compound, space group, functional, average interband contribution to Im(ε) in the 800–2500 nm range
monoclinic RhIr₂Zn, C2/m, r2SCAN, 76
LaSi2, C2/m, r2SCAN, 37
orthorhombic Zr₂Ir₂Zn, Immm, r2SCAN, 35
rhombohedral NbV₂C₂, R3̄m, r2SCAN, 33
orthorhombic Hf₂Fe₂Al, Cmmm, r2SCAN, 33
Y2GaSi2, C2/m, r2SCAN, 31
rhombohedral Cu₂Au₄AlSn, R3̄m, r2SCAN, 35
tetragonal La₂Pd₃PtAs₄, P4̄m2, r2SCAN, 34
monoclinic Pd₃Au₄Zn, C2/m, r2SCAN, 44
monoclinic VMoNi₄, C2/m, r2SCAN, 41
rhombohedral Zr₂ZnC, R3̄m, r2SCAN, 26
monoclinic Zr₆C₅, C2/m, r2SCAN, 18
Ni2SbSe2, P63/mmc, r²SCAN+rVV10, 30
tetragonal NbV₂Co₉, P4/mmm, r2SCAN, 44
CaAg2P2, I4/mmm, r2SCAN, 11
Sr2PdBr, P21/m, r²SCAN+rVV10, 12
rhombohedral La₈GeTe₄S₃, R3̄m, r²SCAN+rVV10, 17
orthorhombic Sc₃Hf₂Al₃, Immm, r2SCAN, 30
monoclinic Sc₆BiAs₂Te₃, C2/m, r2SCAN, 15
orthorhombic Hf₄Zn₃Al, Pmm2, r2SCAN, 25
trigonal Hf₂NiPd₃Al₂, P3m1, r2SCAN, 22
orthorhombic Li₂Y₂Ge₃, Cmcm, r2SCAN, 21
Zr3Be2B4, C2/m, r2SCAN, 22
Hf2MoAu, P4/mmm, r2SCAN, 29
tetragonal BaPdSn₆, P4/mmm, r2SCAN, 40
tetragonal BaPdGeSi₂, I4mm, r2SCAN, 31
tetragonal Rh₂Zn₃, P4/m, r2SCAN, 28
Mg2NiCu4Zn, P4/mmm, r2SCAN, 33
tetragonal ScNb₂Ru₃, P4/mmm, r2SCAN, 39
tetragonal VRu₂Rh, P4/mmm, r2SCAN, 65
orthorhombic Ta₃NiB₇, Cmcm, r2SCAN, 39
YNi2Sn3, I4/mmm, r2SCAN, 32